First-principles data

According to PBE, WMo3C4 (Pmm2, orthorhombic) has a theoretical E_g of 0.00 eV. At the r2SCAN+D3(BJ) level, Cd5SSe2Te2 (R3m, rhombohedral) shows a theoretical E_g of 0.46 eV.